compound, symmetry, method, mean atomic volume [Å³/atom]
C2Si, Imm2, PET-OMAD-S (machine-learned potential), 8.7
GeSn3S5Se3, Pm, PET-MAD-S 1.6+D3(BJ) (machine-learned potential), 23.2